Task: estimate the r²SCAN result for Br at an interstitial site in Si2Ti in Cmcm (energetically most favorable site, Br dislodges Si and takes its place, 6 Ti and 7 Si around Br, host Si moved off regular sites).
Answer: minimum Br-Ti distance 2.63 angstrom, minimum Br-Si distance 2.78 angstrom and Br offset from the closest perfect-lattice Si position (a vacancy) 0.09 angstrom